Computed values

[HSE06 (CP2K, on relaxed structures, arrangements: 3, cutoff ry: 1200, force limit: 0.02, mesh: 1)] silicon migration across the 131° Si⁴⁺–O–Si⁴⁺ bridge (no. 24) in model F of SiO2 glass with total charge +1: ΔEf referenced to the atom in the Si crystal and the host at the same charge q = -0.35 eV
[HSE06 (CP2K, on relaxed structures, arrangements: 3, mesh: 1)] B hopping along Si⁰-Si²⁺-O at a Si(001)/SiO2 interface, model A (entry 47: Si-Si 2.36 Å, Si-O-Si 147°) with charge +1: ΔEf referenced to the atom in the Si crystal and the host at the same charge q = 1.87 eV